DFT results

SCAN+rVV10 gives Ca2InO3Cl (space group No. 129) a CBM effective mass of 0.42 m₀.

HLE16 gives CaMg5N4 (space group C2) a CBM effective mass of 0.23 m₀.

DFT (PBEsol) predicts that HfTi2Pt4Sb4 (space group No. 121) has a CBM effective mass of 0.80 m₀.

HSE06 hybrid DFT gives CsKNa2Te2 (space group P4mm) a CBM effective mass of 0.25 m₀.

r2SCAN meta-GGA gives NaRuF6 (space group No. 148) (remark: doubtful) a CBM effective mass of 8.55 m₀.

r2SCAN meta-GGA predicts that Y6ZnGeN8 (space group No. 111) has a CBM effective mass of 0.29 m₀.

DFT-LDA predicts that ordered Ga0.25Al0.75Sb0.25As0.75 (space group No. 25) (remark: doubtful) has a CBM effective mass of 0.15 m₀.

TASK predicts that ordered BeCd0.5Hg0.5Se2 (space group No. 82) has a CBM effective mass of 0.23 m₀.

r2SCAN meta-GGA gives Ca2ScTaO6 (space group No. 225) a CBM effective mass of 0.56 m₀.

MS2 predicts that CsAg2RhF6 (space group No. 148) has a CBM effective mass of 0.54 m₀.

HSE06 hybrid DFT predicts that MoSiGe (space group No. 153) has a CBM effective mass of 0.45 m₀.

SCAN+rVV10 predicts that MgSnTeO6 (space group P312) has a CBM effective mass of 0.33 m₀.

r2SCAN meta-GGA gives ordered In0.5Al0.25Ga0.25Te (space group No. 1) a CBM effective mass of 0.26 m₀.

mBJ predicts that ordered Al2SnTe0.5S0.5 (space group No. 82) (remark: doubtful) has a CBM effective mass of 0.18 m₀.

r2SCAN+D4 predicts that La3LuS4F4 (space group No. 44) has a CBM effective mass of 0.48 m₀.

DFT (PBEsol) gives CsBeBr2Cl (space group No. 36) a CBM effective mass of 0.37 m₀.

AM05 gives Ba2CuO2F (space group R-3m) (remark: doubtful) a CBM effective mass of 1.26 m₀.

HSE06+D3(BJ) gives P2SSe2 (space group No. 12) (remark: doubtful) a CBM effective mass of 0.31 m₀.

r2SCAN+D3(BJ)-ATM predicts that KLaSe2 (space group No. 194) has a CBM effective mass of 0.68 m₀.

r2SCAN+rVV10 predicts that ZrSiC2 (space group No. 186) has a CBM effective mass of 0.25 m₀.

optB88-vdW gives ordered AlAs0.625Sb0.375 (space group No. 160) a CBM effective mass of 0.12 m₀.

revTPSS predicts that Pb3S2Se (space group P-3m1) (remark: doubtful) has a CBM effective mass of 0.13 m₀.

r2SCAN meta-GGA predicts that Pb7S5Se2 (space group No. 166) (remark: doubtful) has a CBM effective mass of 0.17 m₀.

optPBE-vdW predicts that Fr2K2OCl2 (space group No. 139) has a CBM effective mass of 0.35 m₀.